Computed values

Q: What does harmonic transition-state theory on RPBE//rev-vdW-DF2 give for the reaction Mo(CH2CHCH2)Cp(CO)2* → Mo(CH2CHCH2)Cp(CO)* + CO* on Mo(321) precovered with 6.6 CO per nm² (1.67 nm² cell) (remark: the saddle has no imaginary mode on a rigid slab; any barrier to entering the layer is left out; the saddle is mainly another motion than the bond's breaking; may be too fast, as any rise to the separated fragments isn't counted)?
A: The log10 of the reaction probability per collision from the gas (300 °C, if the layer doesn't block it) is -3.7.